Computed values

A (010)-oriented surface of IrYSr₂O₆ in P2₁/c (O-terminated, with O and Sr beneath) was studied in r2SCAN, where its perpendicular relaxation of the outermost oxygen atoms away from the slab's central plane equals -0.37 Å.
Within r2SCAN, a (0001)-oriented surface of chromium dinitride in P6₃/mmc (N-terminated, with Cr beneath) is found to have a perpendicular relaxation of the outermost nitrogen atoms away from the slab's central plane of -0.11 Å.
A (001)-oriented surface of Ca₄P₂O in I4/mmm (Ca-terminated, with P beneath) was studied in r2SCAN, where its perpendicular relaxation of the outermost calcium atoms away from the slab's central plane equals -0.09 Å.
Within r2SCAN, the (110) surface of GaAsO4 in C2221 (ending in GaO over O) is found to have a perpendicular relaxation of the outermost gallium atoms away from the slab's central plane of -1.53 Å and a perpendicular relaxation of the outermost oxygen atoms away from the slab's central plane of -1.18 Å.
A (001)-oriented surface of scheelite-type ZnCaF₄ (terminated by 2 F, with CaZn beneath) was studied in r2SCAN, where its perpendicular relaxation of the outermost fluorine atoms away from the slab's central plane equals -0.06 Å.
Within r2SCAN, a (120)-oriented surface of KGeON in Pca2₁ (terminated by K (out of KGe), with O, N, Ge (out of KGe) and K beneath) is found to have a perpendicular relaxation of the outermost potassium atoms away from the slab's central plane of -0.06 Å.
A (100)-oriented surface of dipotassium dimolybdate in P1̄ (O-terminated, with O and O beneath) was studied in r2SCAN, where its perpendicular relaxation of the outermost oxygen atoms away from the slab's central plane equals 0.13 Å.
A (001)-oriented surface of MoSi2-type PdTi₂ (terminated by a half-occupied layer of Pd, with Ti beneath) was studied in r2SCAN, where its perpendicular relaxation of the outermost palladium atoms away from the slab's central plane equals -0.20 Å.